{"formula": "monoclinic Zn3CaO4", "sg": "Cm", "case": "Al-for-Zn substitution, site 2a at 0.5 0 0.49", "xc": "DD-RSH-CAM", "trap level E_t − E_v (+/0) [eV]": 4.47, "trap depth E_c − E_t (+/0) [eV]": 0.04}
{"formula": "triclinic GeAt4O12", "sg": "P-1", "case": "O vacancy defect, site 2i at 0.16 0.24 0.88", "xc": "DD-RSH-CAM", "remark": "further charges may be stable", "trap level E_t − E_v (2+/0) [eV]": 1.70, "trap depth E_c − E_t (2+/0) [eV]": 2.40}
{"formula": "orthorhombic LiTiO5P (010)", "sg": "Pnma", "case": "half a plane of Li termination above O", "xc": "DFT (r2SCAN)", "surface formation energy [J/m^2]": 0.96}
{"formula": "zircon-type HfSiO4", "case": "W-for-Si substitution", "xc": "DD-RSH-CAM", "ZPL energy for electron capture by the +2 charge state [eV]": 4.85, "lattice relaxation energy for electron capture by the +2 charge state [eV]": 1.41, "mean phonon energy of the q → q − 1 electron-capture transition with q = +2 [meV]": 98, "HR factor S, lower limit (e⁻ capture, charge state +2)": 14.3, "classical barrier height E_b for radiationless electron capture at defect charge +2 [eV]": 2.11, "E_em (radiative e⁻ capture, initial charge +2) [eV]": 3.44}
{"formula": "monoclinic HfTl2Se3", "sg": "P2_1/m", "case": "self-trapped electron polaron", "xc": "r²SCAN+rVV10", "remark": "no self-trapped carrier was found", "energy gain of the trapped state over the delocalized state [eV]": 0.00}
{"formula": "zinc blende ZnS", "sg": "F-43m", "case": "S on the Zn site", "xc": "r²SCAN with HSE06 band edges", "no. of unpaired electrons for defect charge +2": 0.00, "no. of unpaired electrons for defect charge +1": 1, "no. of unpaired electrons for defect charge 0": 0.00, "no. of unpaired electrons for defect charge -1": 1, "no. of unpaired electrons for defect charge -2": 0.00}
{"formula": "ZnBeTe2", "sg": "Pmn21", "case": "Li on Be's site", "xc": "hybrid DFT (HSE06)", "trap level E_t − E_v (0/-) [eV]": 0.06, "trap depth E_c − E_t (0/-) [eV]": 2.56}
{"formula": "monoclinic ReNa3Rb2O6", "sg": "C2/m", "case": "Rb vacancy defect", "xc": "r²SCAN with HSE06 band edges", "ZPL energy for electron capture by the 0 charge state [eV]": 2.02, "lattice relaxation energy for electron capture by the 0 charge state [eV]": 1.44, "mean phonon energy of the q → q − 1 electron-capture transition with q = 0 [meV]": 48, "HR factor S, lower limit (e⁻ capture, charge state 0)": 30.3, "classical barrier height E_b for radiationless electron capture at defect charge 0 [eV]": 0.06}
{"formula": "rhombohedral Gd2(C3H2O6)3·6H2O (01-12)", "sg": "R32", "case": "O (out of HO) termination above H (out of HO) and CHO, from the bulk band edges", "xc": "r²SCAN+rVV10", "VBM depth below vacuum [eV]": 7.04}
{"formula": "La0.625Sc0.375VO4", "sg": "I4_1/amd", "case": "random mixed crystal", "xc": "DFT (r2SCAN)", "average La–O nearest-neighbor distance [Å]": 2.49, "average Sc–O nearest-neighbor distance [Å]": 2.32}
{"formula": "monoclinic In2BaAs2 (001)", "sg": "P2/m", "case": "In termination above As, from the bulk band edges", "xc": "hybrid DFT (HSE06)", "VBM depth below vacuum [eV]": 3.50}
{"formula": "MgNbF6", "sg": "C2/m", "case": "(100) surface, ending in half a plane of F over 2 F and MgNb, from the bulk band edges", "xc": "hybrid DFT (HSE06)", "E_vac − E_CBM [eV]": 4.09}